Simulation summary

Calculations on AuGeRbSe3 (C2/m, No. 12) with r2SCAN+rVV10 yield a me* along b of 0.26 mₑ, a me* at 9° from a of 0.47 mₑ and a conduction-band effective mass at 9° from the normal to the (001) plane of 1.9 mₑ.

Calculations on bismuth tungstate (Bi2WO6) (Aea2, No. 41) with r2SCAN yield an electron effective mass along c of 0.76 mₑ, an electron effective mass me* along the a direction of 2.3 mₑ and a me* along b of 24 mₑ.